DFT results

[PBE+D3(BJ)] rhombohedral Bi2Se3 [R-3m]: lattice parameter a = 4.145 Å, unit cell dimension c = 28.43 Å, crystallographic density Dx = 7.710 g/cc, avg. NN distance rNN = 2.905 Å, average spacing between adjacent layers = 9.478 Å; vs experimental value: a = 4.14, c = 28.59 Å, density 7.51 g/cm³ (tetradymite)
[DFT-PBEsol] In6Te3Se2S, atomically thin sheet: enthalpy of mixing from the two-dimensional end members In2TeSe and In2TeS of the same structure type = 1.806 meV per atom
[SevenNet-0 (machine-learned potential)] Sn2SiGeO8 [P1]: atomic volume = 20 Å3/atom
[PET-OMat-S (machine-learned potential)] orthorhombic FeS2(001), slab thickness = 5.1 Å: E_surf = 1.2 J/m^2
[DFT-PBE] InAl2N3 [P3m1], (11-20) surface, 6.5 Å film: avg. NN distance rNN = 1.884 Å, geometric slab thickness excluding atomic radii = 5.437 Å, smallest interatomic separation = 1.792 Å
[DFT (LDA)] Ca4Sb2Se [P-6m2]: calculated maximum gap around the Fermi energy = 1.068 eV, calculated highest occupied to lowest unoccupied eigenvalue gap = 1.068 eV
[PBE+rVV10L] GaNbC2 [P63mc], neutral carbon vacancy (V_C) (next to 1 Ga and 3 Nb), periodic cell with 32 atoms (remark: doubtful): total spin moment per cell = 0.328 Bohr magnetons, maximum spin magnetic moment on a single atom = 0.045 Bohr magnetons
[DFT-HSE06] Mo4Se4TeS3 [Cm]: calculated maximum gap around the Fermi energy = 1.123 eV, calculated highest occupied to lowest unoccupied eigenvalue gap = 1.123 eV
[rev-vdW-DF2] WPt(001) [Pmma], slab thickness = 19.9 Å (remark: doubtful: it includes the strain energy of another functional's geometry): E_surf = 2.7 J/m^2
[PBE0@PBE] vacancy-ordered double perovskite Cs2PtBr6(110), slab thickness = 15.0 Å: E_vac − E_VBM = 7.6 eV
[PBE+rVV10L] HfZrTi2O8 [P1]: ΔH_mix relative to ZrTiO4 (Pc) and HfTiO4 (Pc) = 0.319 meV per atom
[DFT-PBE] Ti2CSi [Pmn21], (100) surface, 7.5 Å film: density of states N(E) averaged over approximately EF ± 0.2 eV = 0.485 states/eV per atom
[DFT-r2SCAN] Ga2AlAs3 [Imm2], neutral antisite gallium on the aluminum sublattice (Ga_Al), periodic cell with 30 atoms: calculated maximum gap around the Fermi energy = 1.335 eV, calculated highest occupied to lowest unoccupied eigenvalue gap = 1.335 eV
[DFT-PBEsol] phi-AgIn2 [I4/mcm], (101) surface, 6.7 Å film (remark: doubtful): density of states N(E) averaged over approximately EF ± 0.2 eV = 0.470 states/eV per atom
[DFT-PBE] tetrataenite (NiFe), (101) surface, slab thickness = 4.1 Å: net magnetization = 1.7 Bohr magnetons per atom
[r2SCAN+D3(BJ)] WMo3S8 [Pmm2], neutral molybdenum interstitial (Mo_i), periodic cell with 24 atoms (remark: doubtful: the moment doesn't fit the electron count, so bands are partly filled on this k-mesh): total spin moment per cell = 0.867 Bohr magnetons, maximum spin magnetic moment on a single atom = 0.273 Bohr magnetons